Simulation summary

DFT-r2SCAN run on NiV3H8 (Pm-3m, no. 221), non-spin-polarized finished: energy of formation = -0.1 eV per atom
DFT-r2SCAN run on RuMgSi (P4/nmm, no. 129) finished: energy of formation = -0.5 eV per atom
r2SCAN+rVV10 run on MnAgF4 (P-1, no. 2) finished: energy of formation = -2.3 eV per atom
r2SCAN+U run on MnRbCl3 (P63/mmc, no. 194) finished: energy of formation = -1.9 eV per atom [observed: MnRbCl3 (hexagonal, hexagonal BaTiO3 type, P63/mmc): formation enthalpy = -224.7 kcal/mol (298 K, solution calorimetry)]